First-principles data

- Al3CoAg2 (P4/mmm, tetragonal): r²SCAN+rVV10 ΔHf -0.19 eV atom⁻¹
- NbN2F4 (P-1, triclinic): rVV10 ΔHf -2.10 eV atom⁻¹
- ordered InTe0.5S0.5 (Pmn21, orthorhombic): AM05 (remark: doubtful: it includes the strain energy of another functional's geometry) ΔHf -0.33 eV atom⁻¹
- KNaCu2Se2 (P-3m1): DFT-HSE06 (remark: doubtful: it includes the strain energy of another functional's geometry) ΔHf -0.81 eV atom⁻¹
- Sn2O3 (R-3): r²SCAN+rVV10 ΔHf -1.67 eV atom⁻¹
- ordered Ba0.5Ca0.5Se (P63/mmc, hexagonal): MACE-MPA-0 (machine-learned potential) ΔHf -1.98 eV atom⁻¹
- Pb3Ge2Se2Te3 (Imm2, orthorhombic): DFT-r2SCAN ΔHf -0.33 eV atom⁻¹
- Rh2FeZr3 (P4/mmm, tetragonal): DFT-PBEsol ΔHf -0.58 eV atom⁻¹
- TaV2Ru3Co3Pt3 (P-1): optPBE-vdW ΔHf -0.33 eV atom⁻¹
- W3Te2S4 (P1, triclinic): DFT-HSE06 (remark: doubtful: it includes the strain energy of another functional's geometry) ΔHf -0.62 eV atom⁻¹
- AlGaCu (I4mm, tetragonal): DFT-HSE06 (remark: doubtful: it includes the strain energy of another functional's geometry) ΔHf -0.02 eV atom⁻¹
- In3Ga2P4Sb (Cm): DFT-r2SCAN ΔHf -0.36 eV atom⁻¹